First-principles data

Q: What does LAK on r2SCAN geometries give for an O atom (bonded to 1 In and 3 Zn; 3.26 Å from the defect) at interstitial H (charge -1; as H on metal; nearest metals In at 1.9 Å, Ga at 2.0 Å, Zn at 2.6 Å, Ga at 3.1 Å and Zn at 3.4 Å) in a-InGaZnO4 (remark: such values missed their lab check; a learned potential made the glass; usually not the lowest form at this charge)?
A: The ¹⁷O quadrupolar coupling constant C_Q is 1.14 MHz.